Calculated properties

| Formula | Symmetry | Case | Theory | Vacuum work function [eV] | experiment |
|---|---|---|---|---|---|
| orthorhombic Ta<sub>5</sub>Au(100) slab | Cmmm, orthorhombic | thickness t = 3.4 Å | HSE06 hybrid DFT | 3.76 | - |
| rhombohedral Co<sub>2</sub>AgCu(11-20) slab | R-3m, rhombohedral | thickness t = 5.2 Å | DFT (PBEsol) | 4.45 | - |
| MnP-type NiSi | Pnma | (001) surface, 5.5 Å film | DFT (PBEsol) | 4.35 | NiSi (Pnma): work function 4.84 eV |
| rhombohedral Ta<sub>3</sub>Ru<sub>4</sub>Al(11-20) slab | R-3m, rhombohedral | thickness t = 10.9 Å | optB88-vdW | 4.48 | - |